Relaxed structures from a DFT study of Co (P63/mmc); in uniaxial strain normal to (10-10)

They can include metastable forms, forms that only their symmetry keeps from distorting, and reference structures, such as a clean host or a free molecule. Many lattices were held, and may come from another functional.

The crystal (Co, net moment 3.2 μB), relaxed in PBEsol with its uniaxial tensile strain held at 1.2% and no other strain:
{"group": "Cmcm", "cell": {"a": 2.457, "b": 4.307, "c": 3.969}, "sites": [["Co", "4c", 0, 0.1655, 0.25]]}

The crystal (Co, net moment 3.2 μB), relaxed in PBEsol with its uniaxial tensile strain held at 3% and no other strain:
{"group": "Cmcm", "cell": {"a": 2.457, "b": 4.384, "c": 3.969}, "sites": [["Co", "4c", 0, 0.1636, 0.25]]}

The crystal (Co, net moment 3.2 μB), relaxed in PBEsol with its uniaxial tensile strain held at 6% and no other strain:
{"group": "Cmcm", "cell": {"a": 2.457, "b": 4.512, "c": 3.969}, "sites": [["Co", "4c", 0, 0.1606, 0.25]]}

The crystal (Co, net moment 3.3 μB), relaxed in PBEsol with its uniaxial tensile strain held at 9% and no other strain:
{"group": "Cmcm", "cell": {"a": 2.457, "b": 4.639, "c": 3.969}, "sites": [["Co", "4c", 0, 0.1592, 0.25]]}

The crystal (Co, net moment 3.3 μB), relaxed in PBEsol with its uniaxial tensile strain held at 12% and no other strain:
{"group": "Cmcm", "cell": {"a": 2.457, "b": 4.767, "c": 3.969}, "sites": [["Co", "4c", 0, 0.1571, 0.25]]}

The crystal (Co, net moment 3.4 μB), relaxed in PBEsol with its uniaxial tensile strain held at 15% and no other strain:
{"group": "Cmcm", "cell": {"a": 2.457, "b": 4.895, "c": 3.969}, "sites": [["Co", "4c", 0, 0.1564, 0.25]]}

The crystal (Co, net moment 3.4 μB), relaxed in PBEsol with its uniaxial tensile strain held at 18% and no other strain:
{"group": "Cmcm", "cell": {"a": 2.457, "b": 5.022, "c": 3.969}, "sites": [["Co", "4c", 0, 0.1575, 0.25]]}

The crystal (Co, net moment 3.5 μB), relaxed in PBEsol with its uniaxial tensile strain held at 21% and no other strain:
{"group": "Cmcm", "cell": {"a": 2.457, "b": 5.15, "c": 3.969}, "sites": [["Co", "4c", 0, 0.158, 0.25]]}

The crystal (Co, net moment 3.5 μB), relaxed in PBEsol with its uniaxial tensile strain held at 24% and no other strain:
{"group": "Cmcm", "cell": {"a": 2.457, "b": 5.278, "c": 3.969}, "sites": [["Co", "4c", 0, 0.1595, 0.25]]}

The crystal (Co, net moment 3.6 μB), relaxed in PBEsol with its uniaxial tensile strain held at 30% and no other strain:
{"group": "Cmcm", "cell": {"a": 2.457, "b": 5.533, "c": 3.969}, "sites": [["Co", "4c", 0, 0.162, 0.25]]}

The crystal (Co, net moment 3.6 μB), relaxed in PBEsol with its uniaxial tensile strain held at 33% and no other strain:
{"group": "Cmcm", "cell": {"a": 2.457, "b": 5.661, "c": 3.969}, "sites": [["Co", "4c", 0, 0.1641, 0.25]]}

The crystal (Co, net moment 3.7 μB), relaxed in PBEsol with its uniaxial tensile strain held at 36% and no other strain:
{"group": "Cmcm", "cell": {"a": 2.457, "b": 5.788, "c": 3.969}, "sites": [["Co", "4c", 0, 0.1658, 0.25]]}

The crystal (Co, net moment 3.6 μB), relaxed in PBEsol with its uniaxial tensile strain held at 27% and no other strain:
{"group": "Cmcm", "cell": {"a": 2.457, "b": 5.405, "c": 3.969}, "sites": [["Co", "4c", 0, 0.1608, 0.25]]}

The crystal (Co, net moment 3.5 μB), relaxed in r2SCAN with its uniaxial tensile strain held at 1.2% and no other strain:
{"group": "Cmcm", "cell": {"a": 2.469, "b": 4.328, "c": 4.014}, "sites": [["Co", "4c", 0, 0.1638, 0.25]]}

The crystal (Co, net moment 3.5 μB), relaxed in r2SCAN with its uniaxial tensile strain held at 3% and no other strain:
{"group": "Cmcm", "cell": {"a": 2.469, "b": 4.405, "c": 4.014}, "sites": [["Co", "4c", 0, 0.1612, 0.25]]}

The crystal (Co, net moment 3.6 μB), relaxed in r2SCAN with its uniaxial tensile strain held at 6% and no other strain:
{"group": "Cmcm", "cell": {"a": 2.469, "b": 4.534, "c": 4.014}, "sites": [["Co", "4c", 0, 0.1578, 0.25]]}

The crystal (Co, net moment 3.6 μB), relaxed in r2SCAN with its uniaxial tensile strain held at 9% and no other strain:
{"group": "Cmcm", "cell": {"a": 2.469, "b": 4.662, "c": 4.014}, "sites": [["Co", "4c", 0, 0.1568, 0.25]]}

The crystal (Co, net moment 3.7 μB), relaxed in r2SCAN with its uniaxial tensile strain held at 12% and no other strain:
{"group": "Cmcm", "cell": {"a": 2.469, "b": 4.79, "c": 4.014}, "sites": [["Co", "4c", 0, 0.1577, 0.25]]}

The crystal (Co, net moment 3.8 μB), relaxed in r2SCAN with its uniaxial tensile strain held at 15% and no other strain:
{"group": "Cmcm", "cell": {"a": 2.469, "b": 4.919, "c": 4.014}, "sites": [["Co", "4c", 0, 0.1562, 0.25]]}

The crystal (Co, net moment 3.8 μB), relaxed in r2SCAN with its uniaxial tensile strain held at 18% and no other strain:
{"group": "Cmcm", "cell": {"a": 2.469, "b": 5.047, "c": 4.014}, "sites": [["Co", "4c", 0, 0.1553, 0.25]]}

The crystal (Co, net moment 3.9 μB), relaxed in r2SCAN with its uniaxial tensile strain held at 21% and no other strain:
{"group": "Cmcm", "cell": {"a": 2.469, "b": 5.175, "c": 4.014}, "sites": [["Co", "4c", 0, 0.1542, 0.25]]}

The crystal (Co, net moment 3.9 μB), relaxed in r2SCAN with its uniaxial tensile strain held at 24% and no other strain:
{"group": "Cmcm", "cell": {"a": 2.469, "b": 5.303, "c": 4.014}, "sites": [["Co", "4c", 0, 0.1534, 0.25]]}

The crystal (Co, net moment 3.9 μB), relaxed in r2SCAN with its uniaxial tensile strain held at 27% and no other strain:
{"group": "Cmcm", "cell": {"a": 2.469, "b": 5.432, "c": 4.014}, "sites": [["Co", "4c", 0, 0.1529, 0.25]]}

The crystal (Co, net moment 4 μB), relaxed in r2SCAN with its uniaxial tensile strain held at 30% and no other strain:
{"group": "Cmcm", "cell": {"a": 2.469, "b": 5.56, "c": 4.014}, "sites": [["Co", "4c", 0, 0.1519, 0.25]]}

The crystal (Co, net moment 4 μB), relaxed in r2SCAN with its uniaxial tensile strain held at 33% and no other strain:
{"group": "Cmcm", "cell": {"a": 2.469, "b": 5.688, "c": 4.014}, "sites": [["Co", "4c", 0, 0.1508, 0.25]]}

The crystal (Co, net moment 3.8 μB), relaxed in r2SCAN with its uniaxial tensile strain held at 19.5% and no other strain:
{"group": "Cmcm", "cell": {"a": 2.469, "b": 5.111, "c": 4.014}, "sites": [["Co", "4c", 0, 0.1548, 0.25]]}

The crystal (Co, net moment 3.8 μB), relaxed in r2SCAN with its uniaxial tensile strain held at 18.75% and no other strain:
{"group": "Cmcm", "cell": {"a": 2.469, "b": 5.079, "c": 4.014}, "sites": [["Co", "4c", 0, 0.155, 0.25]]}

The crystal (Co, net moment 4 μB), relaxed in r2SCAN with its uniaxial tensile strain held at 39% and no other strain:
{"group": "Cmcm", "cell": {"a": 2.469, "b": 5.945, "c": 4.014}, "sites": [["Co", "4c", 0, 0.1515, 0.25]]}

The crystal (Co, net moment 4.1 μB), relaxed in r2SCAN with its uniaxial tensile strain held at 42% and no other strain:
{"group": "Cmcm", "cell": {"a": 2.469, "b": 6.073, "c": 4.014}, "sites": [["Co", "4c", 0, 0.1505, 0.25]]}

The crystal (Co, net moment 4.1 μB), relaxed in r2SCAN with its uniaxial tensile strain held at 45% and no other strain:
{"group": "Cmcm", "cell": {"a": 2.469, "b": 6.202, "c": 4.014}, "sites": [["Co", "4c", 0, 0.1494, 0.25]]}

The crystal (Co, net moment 4 μB), relaxed in r2SCAN with its uniaxial tensile strain held at 36% and no other strain:
{"group": "Cmcm", "cell": {"a": 2.469, "b": 5.817, "c": 4.014}, "sites": [["Co", "4c", 0, 0.1512, 0.25]]}

The crystal (Co, net moment 3.3 μB), relaxed in RPBE with its uniaxial tensile strain held at 1.2% and no other strain:
{"group": "Cmcm", "cell": {"a": 2.516, "b": 4.411, "c": 4.071}, "sites": [["Co", "4c", 0, 0.1651, 0.25]]}

The crystal (Co, net moment 3.3 μB), relaxed in RPBE with its uniaxial tensile strain held at 3% and no other strain:
{"group": "Cmcm", "cell": {"a": 2.516, "b": 4.489, "c": 4.071}, "sites": [["Co", "4c", 0, 0.1631, 0.25]]}

The crystal (Co, net moment 3.4 μB), relaxed in RPBE with its uniaxial tensile strain held at 6% and no other strain:
{"group": "Cmcm", "cell": {"a": 2.516, "b": 4.62, "c": 4.071}, "sites": [["Co", "4c", 0, 0.1602, 0.25]]}

The crystal (Co, net moment 3.4 μB), relaxed in RPBE with its uniaxial tensile strain held at 9% and no other strain:
{"group": "Cmcm", "cell": {"a": 2.516, "b": 4.751, "c": 4.071}, "sites": [["Co", "4c", 0, 0.1577, 0.25]]}

The crystal (Co, net moment 3.5 μB), relaxed in RPBE with its uniaxial tensile strain held at 12% and no other strain:
{"group": "Cmcm", "cell": {"a": 2.516, "b": 4.881, "c": 4.071}, "sites": [["Co", "4c", 0, 0.157, 0.25]]}

The crystal (Co, net moment 3.5 μB), relaxed in RPBE with its uniaxial tensile strain held at 15% and no other strain:
{"group": "Cmcm", "cell": {"a": 2.516, "b": 5.012, "c": 4.071}, "sites": [["Co", "4c", 0, 0.1572, 0.25]]}

The crystal (Co, net moment 3.6 μB), relaxed in RPBE with its uniaxial tensile strain held at 18% and no other strain:
{"group": "Cmcm", "cell": {"a": 2.516, "b": 5.143, "c": 4.071}, "sites": [["Co", "4c", 0, 0.1571, 0.25]]}

The crystal (Co, net moment 3.6 μB), relaxed in RPBE with its uniaxial tensile strain held at 21% and no other strain:
{"group": "Cmcm", "cell": {"a": 2.516, "b": 5.274, "c": 4.071}, "sites": [["Co", "4c", 0, 0.1583, 0.25]]}

The crystal (Co, net moment 3.6 μB), relaxed in RPBE with its uniaxial tensile strain held at 24% and no other strain:
{"group": "Cmcm", "cell": {"a": 2.516, "b": 5.404, "c": 4.071}, "sites": [["Co", "4c", 0, 0.1594, 0.25]]}

The crystal (Co, net moment 3.7 μB), relaxed in RPBE with its uniaxial tensile strain held at 30% and no other strain:
{"group": "Cmcm", "cell": {"a": 2.516, "b": 5.666, "c": 4.071}, "sites": [["Co", "4c", 0, 0.1614, 0.25]]}

The crystal (Co, net moment 3.8 μB), relaxed in RPBE with its uniaxial tensile strain held at 33% and no other strain:
{"group": "Cmcm", "cell": {"a": 2.516, "b": 5.797, "c": 4.071}, "sites": [["Co", "4c", 0, 0.1612, 0.25]]}

The crystal (Co, net moment 3.8 μB), relaxed in RPBE with its uniaxial tensile strain held at 36% and no other strain:
{"group": "Cmcm", "cell": {"a": 2.516, "b": 5.927, "c": 4.071}, "sites": [["Co", "4c", 0, 0.164, 0.25]]}

The crystal (Co, net moment 3.7 μB), relaxed in RPBE with its uniaxial tensile strain held at 27% and no other strain:
{"group": "Cmcm", "cell": {"a": 2.516, "b": 5.535, "c": 4.071}, "sites": [["Co", "4c", 0, 0.1601, 0.25]]}
